{"compound": "monoclinic SnGeSeTe", "space_group": "Pm, no. 6", "system": "pressurized to 0.5 GPa", "method": "HSE06@PBE", "calculated smallest direct gap [eV]": 0.931}
{"compound": "ZnSe", "method": "GW (G0W0@LDA)", "calculated smallest direct gap [eV]": 2.109, "experiment": "band gap 2.58 eV (298 K)"}
{"compound": "HfZr3O8", "space_group": "P-42m", "system": "-3% biaxial strain in the (110) plane, other dimensions held", "method": "DFT-HSE06", "calculated smallest direct gap [eV]": 5.790}
{"compound": "tetragonal ordered Sn0.5Ge0.5O2", "space_group": "P-421m, no. 113", "system": "sheared by +3.38% between the [100] and [001] axes", "method": "r2SCAN+rVV10", "calculated smallest direct gap [eV]": 1.624}